DFT results

Crystal	Space group	Theory	Shear elastic modulus [GPa]	E-modulus [GPa]
KMo14Sb4	P4/mmm	r²SCAN	42	107
zirconium nitride (Zr₇N₈)	Fmm2	r²SCAN	138	344